DFT results

Formula & Symmetry & Method & Remark & Mixing energy relative to CaSiO3 and CaGeO3 in the Pm-3m structure [meV/atom] \\
\hline
Ca2SiGeO6 & Fm-3m & DFT-LDA & doubtful: the cell and its end members may not have kept one structure & 1.517 \\